1. BaMgZnGa2 [I-4m2], Al substituting for Ga, 10% Al: PBEsol DOS within ~0.4 eV of E_F 0.493 states/eV per atom
2. MnAl [Pm-3m]: HSE06 DOS within ~0.4 eV of E_F 0.324 states/eV per atom, DOS spin polarization near E_F -53.37 %, maximum spin magnetic moment on a single atom 3.834 Bohr magnetons; vs measured: MnAl (τ, P4/mmm): ordered moment = 1.94 μB (for Mn)
3. tetragonal PtY2N2 [I4/mmm], O substituting for N, 1/10 substitution: r2SCAN DOS within ~0.4 eV of E_F 0.156 states/eV per atom
4. tetragonal BiCu2Sc2 [P4/mbm]: HSE06 DOS within ~0.4 eV of E_F 0.351 states/eV per atom
5. tetragonal CuAu6Pd [P4/mmm], neutral Cu-on-Pd antisite defect, 32-atom supercell: PBEsol DOS within ~0.4 eV of E_F 0.314 states/eV per atom
6. monoclinic AsP5Te6 [Cm]: r2SCAN+D3(BJ) (remark: doubtful: the cells may differ in a second way, such as a distortion that only some of them made, so their differences needn't come from the stated change) DOS within ~0.4 eV of E_F 0.220 states/eV per atom
7. trigonal TaHf2Se3Te3 [P3m1]: r2SCAN+D3(BJ) DOS within ~0.4 eV of E_F 0.336 states/eV per atom
8. triclinic Y6Si2SbTe3 [P-1], In substituting for Si, 1/6 substitution: HSE06 DOS within ~0.4 eV of E_F 0.204 states/eV per atom
9. monoclinic Al2Ca6O [C2/m], neutral Al monovacancy, 36-atom supercell: BEEF-vdW DOS within ~0.4 eV of E_F 0.681 states/eV per atom
10. triclinic Sn2Ge5 [P-1], P substituting for Ge (site 2 of 5), 1/20 substitution: r2SCAN+D3(BJ)+SOC DOS within ~0.4 eV of E_F 0.141 states/eV per atom
11. hexagonal IrZr6Sb2 [P-62m], As substituting for Sb, 25% As substitution: BEEF-vdW DOS within ~0.4 eV of E_F 0.825 states/eV per atom
12. anti-NiAs-type NbN, Se substituting for N, 1/18 substitution: rev-vdW-DF2 DOS within ~0.4 eV of E_F 0.235 states/eV per atom
13. monoclinic MoTiSeTe3 [C2/m]: HSE06 DOS within ~0.4 eV of E_F 0.366 states/eV per atom
14. cubic GaRhFeZr [F-43m], neutral Zr-on-Ga antisite defect, 32-atom supercell: WC DOS within ~0.4 eV of E_F 0.472 states/eV per atom
15. Mg3Ag2Ga9 [Immm], Li substituting for Ag, 25% Li: rev-vdW-DF2 DOS within ~0.4 eV of E_F 0.296 states/eV per atom
16. rhombohedral CaC6 [R-3m], La substituting for Ca, 1/8 substitution: HISS DOS within ~0.4 eV of E_F 0.166 states/eV per atom